First-principles data

We ran PBEsol on YNbO4 (P2/c, #13) (under biaxial strain of +2.4% in the (001) plane) and found that its elastic strain energy is 10.95 meV per atom and its average in-plane stress (σxx + σyy)/2 (tensile > 0) is 5.927 GPa.
We ran r2SCAN on In4Ga2P3As3 (Cm) (+5.4% shear strain between [001] and [010]) and found that its elastic strain energy is 5.609 meV per atom and its shear stress τ is 1.327 GPa.